{"compound": "tetragonal (P42/nmc) HfO2 with Si on 3.12% of the cation sites and Ce on 3.12% of the cation sites", "system": "stress-free, one quasi-random Hf30SiCeO64 cell", "method": "LDA", "remark": "not checked against measurements; the tetragonal cell is distorted, and is tetragonal only on average", "mean electronic dielectric constant": 5.19}
{"compound": "monoclinic (P21/c) Hf0.25Zr0.75O2 with Al on 6.25% of the cation sites and compensating vacancies on 1.56% of the O sites", "system": "stress-free, one quasi-random Zr23Hf7Al2O63 cell", "method": "r2SCAN+rVV10", "remark": "not checked against measurements", "mean electronic dielectric constant": 4.69}
{"compound": "HfO₂ with the monoclinic P21/c structure and dual cation substitution by La (6.25%) and W (3.12%)", "system": "0 GPa, Hf₂₉La₂WO₆₄ quasirandom supercell, single configuration", "method": "r2SCAN+rVV10", "remark": "not checked against measurements", "mean electronic dielectric constant": 4.66}
{"compound": "Al/H co-substituted polar orthorhombic Hf₀.₅Zr₀.₅O₂, Al at 3.12% of the cation sublattice and H at 1.56% of the anion sublattice", "system": "0 GPa, Zr₁₆Hf₁₅AlO₆₃H quasirandom supercell, single configuration", "method": "r2SCAN", "remark": "not checked against measurements", "mean electronic dielectric constant": 4.86}
{"compound": "Gd/F co-substituted polar orthorhombic HfO₂, Gd at 12.5% of the cation sublattice and F at 6.25% of the anion sublattice", "system": "0 GPa, Hf₂₈Gd₄O₆₀F₄ quasirandom supercell, single configuration", "method": "r2SCAN", "remark": "not checked against measurements", "mean electronic dielectric constant": 4.52}
{"compound": "Hf₀.₅Zr₀.₅O₂ with the monoclinic P21/c structure and dual cation substitution by Y (3.12%) and P (3.12%)", "system": "0 GPa, Hf₁₅Zr₁₅YPO₆₄ quasirandom supercell, single configuration", "method": "HSE06", "remark": "not checked against measurements", "mean electronic dielectric constant": 4.30}
{"compound": "La–Gd co-doped polar o-phase Hf₀.₅Zr₀.₅O₂ (Pca2_1) with La on 6.25% and Gd on 6.25% of cation sites, compensated by vacancies on 3.12% of O sites", "system": "0 GPa, Hf₁₄Zr₁₄La₂Gd₂O₆₂ quasirandom supercell, single configuration", "method": "LDA", "remark": "not checked against measurements", "mean electronic dielectric constant": 5.19}
{"compound": "monoclinic (P21/c) Hf0.5Zr0.5O2 with La on 6.25% of the cation sites and H on 3.12% of the anion sites", "system": "stress-free, one quasi-random Hf15Zr15La2O62H2 cell", "method": "LDA", "remark": "not checked against measurements", "mean electronic dielectric constant": 5.16}
{"compound": "t-Hf₀.₅Zr₀.₅O₂:Zn (P42/nmc) with 3.12% Zn on the cation sublattice and 1.56% charge-compensating V_O on the O sublattice", "system": "epitaxial constraint: polar phase (111), biaxial strain +2%, orientation of lowest energy for this phase, 1 SQS, Zr₁₆Hf₁₅ZnO₆₃", "method": "r2SCAN", "remark": "not checked against measurements; the tetragonal cell is distorted, and is tetragonal only on average", "mean electronic dielectric constant": 4.81}
{"compound": "polar orthorhombic (Pca21) HfO2 with La on 12.5% of the cation sites and compensating vacancies on 3.12% of the O sites, with the dopants filling adjacent cation planes in turn, normal to the polar phase's b axis", "system": "stress-free, Hf28La4O62 cell", "method": "HSE06", "remark": "not checked against measurements", "mean electronic dielectric constant": 4.34}
{"compound": "cation-codoped polar orthorhombic Hf₀.₅Zr₀.₅O₂ containing Mg (6.25% of cation sites) and Nb (12.5% of cation sites)", "system": "0 GPa, Hf₁₃Zr₁₃Nb₄Mg₂O₆₄ quasirandom supercell, single configuration", "method": "HSE06", "remark": "not checked against measurements", "mean electronic dielectric constant": 4.63}
{"compound": "HfO₂ with the monoclinic P21/c structure, Tb acceptors on 6.25% of the cation sublattice, O-site vacancies (1.56%) providing charge compensation", "system": "0 GPa, Hf₃₀Tb₂O₆₃ quasirandom supercell, single configuration", "method": "r2SCAN", "remark": "not checked against measurements", "mean electronic dielectric constant": 4.48}
{"compound": "tetragonal (P42/nmc) ZrO2 with Ca on 6.25% of the cation sites and compensating vacancies on 3.12% of the O sites", "system": "clamped to the polar phase's (001) plane at +2% biaxial strain, in its own lowest orientation, one quasi-random Zr30Ca2O62 cell", "method": "PBEsol", "remark": "not checked against measurements; the tetragonal cell is distorted, and is tetragonal only on average", "mean electronic dielectric constant": 5.37}
{"compound": "t-Hf₀.₅Zr₀.₅O₂:Eu (P42/nmc) with 12.5% Eu on the cation sublattice and 3.12% charge-compensating V_O on the O sublattice", "system": "0 GPa, Hf₁₄Zr₁₄Eu₄O₆₂ quasirandom supercell, single configuration", "method": "r2SCAN", "remark": "not checked against measurements; the tetragonal cell is distorted, and is tetragonal only on average; nearer to cubic than to tetragonal", "mean electronic dielectric constant": 4.81}
{"compound": "tetragonal (P42/nmc) HfO2 with Ca on 3.12% of the cation sites and Mo on 3.12% of the cation sites", "system": "stress-free, one quasi-random Hf30CaMoO64 cell", "method": "HSE06", "remark": "not checked against measurements; the tetragonal cell is distorted, and is tetragonal only on average", "mean electronic dielectric constant": 4.44}
{"compound": "Si-doped monoclinic Hf₀.₂₅Zr₀.₇₅O₂ (P21/c) with 6.25% of cation sites substituted", "system": "0 GPa, Zr₂₃Hf₇Si₂O₆₄ quasirandom supercell, single configuration", "method": "LDA", "remark": "not checked against measurements", "mean electronic dielectric constant": 5.09}